Simulation summary

When the reaction HfCl4 → HfCl4 (which only trades Cl with the surface, and is left with no bond to it) on Cl- and NH-capped β-Si3N4(0001) (6.0 and 6.0 sites/nm², respectively) (1.50 nm² cell) is calculated with optB88-vdW//r²SCAN+rVV10 (remark: not checked against measurements; a product has no bond to the surface, and might desorb), the reaction energy from the separated reactants to the adsorbed products is -0.42 eV.
We ran r²SCAN+rVV10 on the reaction MoCl5 → MoCl4* + Cl* at a full inhibitor layer of (dimethylamino)dimethyl(3,3,3-trifluoropropyl)silane (bound by SiMe2(C2H4CF3)(NMe2) → SiC7H15NF3* + ½ H2; 2.0 per nm²) on clean (110) surface of molybdenum (1.54 nm² cell) (remark: not checked against measurements; the top may be a constrained point on the way into the layer) and found that its transition-state energy referenced to the reactants at infinite separation is -1.31 eV.
We ran optB88-vdW//r²SCAN+rVV10 on dimethylbis(methylcyclopentadienyl)hafnium adsorbed on a full inhibitor layer of aniline (bound by aniline → C6H6N* + ½ H2; 1.9 per nm²) on bare Ru(0001) (1.57 nm² cell) (remark: not checked against measurements) and found that its adsorption energy for molecular (undissociated) adsorption, negative if favorable is -1.12 eV.
When the reaction O-H* + Hf(MeCp)2Me(OMe) → O-Hf(MeCp)2(OMe)* + CH4 (Hf(MeCp)2Me(OMe) = methoxo(methyl)bis(methylcyclopentadienyl)hafnium) at a full inhibitor layer of ethanol (bound by EtOH + OH* → C2H5O* + H2O; 5.9 per nm²) on a-HfO2 (6.7 OH/nm²) (1.19 nm² cell) is calculated with ωB97M-V//r²SCAN+rVV10 (remark: not checked against measurements; a higher saddle may lie on the way; a surface atom is drawn up, over an unknown barrier; an unconfirmed saddle; one patch of a glass that a learned potential made), the transition-state energy referenced to the reactants at infinite separation is 2.57 eV, the activation barrier relative to the adsorbed state is 3.59 eV and the ΔE‡ shift of the TS level by the inhibitor (inhibited − uninhibited, best site on each) is 3.06 eV.
When the reaction Mo(CO)6 → MoC6O6(NH2)* (in which the surface's Si-N bond parts, with what it took from the surface in brackets) on low-cristobalite SiO2(101) carrying 4.9 surface-bound NH2 species per nm² (1.63 nm² cell, gas at 10 Pa) is calculated with transition-state theory on ωB97M-V//r²SCAN+rVV10 (remark: r2SCAN+rVV10 missed its lab check on sticking probabilities; the slab has a lower form; the surface is metastable, as it has a lower form; with estimated vibrations), the log10 of the forward rate constant from the adsorbed state (s⁻¹) at 250 °C is -4.2.
When the reaction [C7H5O2]* + HfCl4 → Cl* + [C7H5O2]HfCl3* at a full inhibitor layer of benzoic acid (bound by PhCOOH → C7H5O2* + ½ H2; 5.4 per nm²) on clean (111) surface of copper (1.48 nm² cell) is calculated with optB88-vdW//r²SCAN+rVV10 (remark: not checked against measurements; an inhibitor lifts off the surface, over an unknown barrier; from a constrained structure, not a true saddle; includes a rearrangement of the surface; the top may be a constrained point on the way into the layer), the transition-state energy referenced to the reactants at infinite separation is 1.36 eV.
When the reaction [C4H9O3P]H* + HfCl4 → [C4H9O3P]HfCl3* + HCl at a full inhibitor layer of butylphosphonic acid (bound by BuPO3H2 + OH* → PC4H10O3* + H2O; 1.4 per nm²) on amorphous WO3 with 4.1 OH per nm² (a model of tungsten's native oxide) (1.46 nm² cell) is calculated with r²SCAN+rVV10 (remark: an unconfirmed saddle; one patch of a glass that a learned potential made), the qB(reacting O, TS) from Bader charge analysis is -1.49 e, the qB(reacting H, TS) from Bader charge analysis is 0.52 e, the qB(reacting Hf, TS) from Bader charge analysis is 2.55 e and the qB(reacting Cl, TS) from Bader charge analysis is -0.51 e.
When the reaction [C7H5O2]* + MoCl5 → Cl* + [C7H5O2]MoCl4* at a full inhibitor layer of benzoic acid (bound by PhCOOH + OH* → C7H5O2* + H2O; 4.5 per nm²) on amorphous Al2O3 with 7.2 OH per nm² (1.11 nm² cell) is calculated with HSE06-D3(BJ)//r²SCAN+rVV10 (remark: not checked against measurements; from a constrained structure, not a true saddle; one patch of a glass that a learned potential made; the slab has a lower form), the transition-state energy referenced to the reactants at infinite separation is 3.45 eV.